Simulation summary

compound, symmetry, case, theory, remark, result
YGeS(101) surface, P4/nmm, 10.3 Å slab, LDA, doubtful, average DOS within approximately ±0.2 eV of the Fermi level 0.215 states/eV per atom
VTi₂Ge₂(101) surface, P4/mbm, 6.2 Å slab, HSE06, -, average DOS within approximately ±0.2 eV of the Fermi level 0.546 states/eV per atom
Ta4Pt, I4/m, -, GGA-PBEsol, -, average DOS within approximately ±0.2 eV of the Fermi level 0.737 states/eV per atom; arithmetic mean of the Voigt and Reuss shear moduli 82.63 GPa; E_VRH 221.4 GPa; second-order elastic constant C11 336.1 GPa; second-order elastic constant C12 168.0 GPa; second-order elastic constant C13 188.5 GPa
Hf2NiP, P21/m, "(010) surface, 3.6 Å film", GGA-PBEsol, -, average DOS within approximately ±0.2 eV of the Fermi level 1.088 states/eV per atom
SrAg2Zn, R3m, "(11-20) surface, 6.8 Å film", rev-vdW-DF2, "doubtful: the cells may differ in a second way, such as a distortion that only some of them made, so their differences needn't come from the stated change", average DOS within approximately ±0.2 eV of the Fermi level 0.504 states/eV per atom
Rh₂Cr(010) surface, Cmcm, 20.5 Å slab, HSE12s, "doubtful: the cells may be in different spin or electronic states, so their differences needn't come from the stated change", average DOS within approximately ±0.2 eV of the Fermi level 0.793 states/eV per atom
NbTa₂Ge₂(100) surface, P4/mbm, 10.2 Å slab, GGA-PBEsol, -, average DOS within approximately ±0.2 eV of the Fermi level 0.598 states/eV per atom
Pt₄Sr₂Si₃(100) surface, I4̄m2, 8.3 Å slab, GGA-PBEsol, -, average DOS within approximately ±0.2 eV of the Fermi level 0.526 states/eV per atom
Sn₂SrGe₂(101̄1) surface, P3̄m1, 10.6 Å slab, r²SCAN, doubtful, average DOS within approximately ±0.2 eV of the Fermi level 0.384 states/eV per atom
InIr₂Zr(100) surface, I4/mmm, 4.3 Å slab, GGA-PBEsol, doubtful, average DOS within approximately ±0.2 eV of the Fermi level 0.779 states/eV per atom
AgNi₂Zr₂(101) surface, P4/mbm, 8.9 Å slab, r²SCAN, -, average DOS within approximately ±0.2 eV of the Fermi level 0.835 states/eV per atom
Nb2IrPd, -, "(110) film, about 8 Å thick", WC, -, average DOS within approximately ±0.2 eV of the Fermi level 0.912 states/eV per atom
Zn₄Pt₅Sc, P4/mmm, -, vdW-DF-C09, -, average DOS within approximately ±0.2 eV of the Fermi level 0.322 states/eV per atom
Zr3As2, Pnma, "(100) surface, 10.5 Å film", GGA-PBEsol, -, average DOS within approximately ±0.2 eV of the Fermi level 0.865 states/eV per atom
Ni₈V, I4/mmm, -, GGA-PBEsol, -, average DOS within approximately ±0.2 eV of the Fermi level 1.241 states/eV per atom; spin polarization near the Fermi level -29.80 %; arithmetic mean of the Voigt and Reuss shear moduli 104.4 GPa; E_VRH 273.1 GPa; second-order elastic constant C11 404.5 GPa; second-order elastic constant C12 106.0 GPa
AgAu₄Pd₄(100) surface, I4/mmm, 16.9 Å slab, HSE06, -, average DOS within approximately ±0.2 eV of the Fermi level 0.347 states/eV per atom
Hf2ZrCoCu2Al3, Amm2, -, GGA-PBEsol, -, average DOS within approximately ±0.2 eV of the Fermi level 0.724 states/eV per atom
MoNb₂HfC₄(010) surface, C2/m, 7.9 Å slab, BEEF-vdW, -, average DOS within approximately ±0.2 eV of the Fermi level 0.531 states/eV per atom
MoV₂Si(110) surface, Ama2, 9.6 Å slab, r2SCAN+D3(BJ), -, average DOS within approximately ±0.2 eV of the Fermi level 0.870 states/eV per atom
Bi₂CoTi₄(101) surface, I4/mcm, 10.9 Å slab, HSEsol, -, average DOS within approximately ±0.2 eV of the Fermi level 0.488 states/eV per atom
ZnCa₃(100) surface, Pnma, 3.9 Å slab, N12, -, average DOS within approximately ±0.2 eV of the Fermi level 0.959 states/eV per atom
Sn₃IrLa, -, "slab model of the (100) surface, approximately 10 Å thick, indexed in the ordered unit cell, with Ge on the outermost Sn sites", HSE06, -, average DOS within approximately ±0.2 eV of the Fermi level 0.440 states/eV per atom
AgSr₂, I4/mcm, -, LDA, -, average DOS within approximately ±0.2 eV of the Fermi level 0.857 states/eV per atom
Ga₃Sr₂, Cmcm, -, r²SCAN, -, average DOS within approximately ±0.2 eV of the Fermi level 0.499 states/eV per atom